Formula & System & Functional & Remark & Absolute difference in E$_{vac}$ between the top and bottom surfaces [eV] \\
\hline
free-standing (100) slab of polar orthorhombic (Pca21) ZrO$_2$ with 6 cation layers & polar axis: c, substitution: 3 O → 2 N, substitutions per face per cell: 1, cell area: 26 Å² & r²SCAN on r²SCAN+rVV10 geometries & not checked against measurements & 0.00 \\